First-principles data

When N on O's site next to N on O's site in HfSiO4 [I41/amd] (in its lowest form at each charge) is calculated with DFT-HSE06 (remark: the pair may not be bound; its two charges lie on unlike sites or axes; not checked against measurements), the transition level (0/2−) above E_v is 3.45 eV, the pressure dependence of the (0/-2) level above E_V, d(E_T − E_V)/dP is 17 meV/GPa and the d(E_C − E_T)/dp, 0/-2 level is 8 meV/GPa. When a shorted thin-film capacitor of wurtzite-structured Al₀.₆₇Sc₀.₃₃N(0001) with Ti-terminated TiN(111) as top and bottom electrodes (8 cation planes thick, ordered alloy with zigzag chains of the rarer cation, rock-salt TiN strained to fit the film, abrupt single-domain model, polarized from bottom to top, with one N vacancy in the outermost layer at the top interface, one per 55 Å², neutral cell) is calculated with RPBE on r²SCAN+rVV10 geometries (remark: not checked against measurements; the electrode is strained by up to 5.6%), the uncorrected E_vac relative to N₂ at 0 K is 2.40 eV. We ran HSE06 on r²SCAN geometries on Mg on Al's site at the Al core of the 30° Shockley partial in aluminium arsenide [F4̄3m] (Burgers vector 1/6⟨112⟩, line along ⟨110⟩, glide plane (111), core structure: glide set, with its core atoms paired along the line, one defect per 16.1 Å of line) (remark: the same calculation in r2SCAN missed its lab check in Si; includes the potential of a charged line, which depends on the cell) and found that its E_b to the dislocation (E_b > 0 attractive), E_F at midgap, q_core = +1, q_bulk = -1 is 0.67 eV and its defect–dislocation interaction energy at defect charge q = -1, with attraction counted as positive is 0.16 eV. We ran rev-vdW-DF2 on the reaction BHF* → BH* + F* on Pt(111) (remark: not checked against measurements) and found that its reaction energy for separately adsorbed reactants and products is 1.01 eV. We ran harmonic transition-state theory on RPBE//rev-vdW-DF2 on the reaction Mo((CH3)3CN)2(N(CH3)2)2* → Mo((CH3)3CN)(N(CH3)2)2* + (CH3)3CN* on Mo(110) precovered with 4.6 CO per nm² (1.75 nm² cell) (remark: any barrier to entering the layer is left out; may be too fast, as any rise to the separated fragments isn't counted) and found that its common logarithm of the reaction probability per surface collision from the gas phase at 300 °C, layer blocking not included is -16.5. When cluster of 5 Ni atoms on Ir(111) (most stable horizontal arrangement) is calculated with r²SCAN+rVV10, the shortest Ni-Ni bond length in the cluster is 2.44 Å, the closest contact with a surface Ir atom is 2.42 Å, the Bader charge transfer from the cluster to the support (positive when the cluster loses electrons) is 0.97 e, the net spin magnetisation of the cluster by Hirshfeld partitioning is 4.2 μ_B and the cluster–support adhesion energy, E_adh (gas-phase cluster fixed in the adsorbed geometry as reference, positive for binding) is 12.52 eV. We ran HSE06 ΔSCF on r²SCAN geometries on a Sn–Ag defect pair (Sn_{Zn}–Ag_{Zn}) in wurtzite zinc monoxide [P6₃mc] (charge +1, atom: Sn with 5 O at 1.97 to 2.11 Å, part of the defect) (remark: such values missed their lab check, which had only other elements) and found that its Sn 3d core-level shift with respect to Sn_Zn in the +2 charge state is -1.20 eV. We ran LAK on r²SCAN geometries on a Zn atom (bonded to 4 O; to 5 O without the defect; 3.98 Å from the defect) at an O vacancy holding two H (charge 0; as two H on metals; the missing O was bonded to 1 Ga and 3 Zn; nearest metals Zn at 1.9 Å, Zn at 2.0 Å, Zn at 2.5 Å, Ga at 3.2 Å and Zn at 3.3 Å) in amorphous In-Ga-Zn-O (In:Ga:Zn = 2:1:3) (remark: such values missed their lab check; a learned potential made the glass) and found that its ⁶⁷Zn quadrupolar coupling constant C_Q is -19.2 MHz.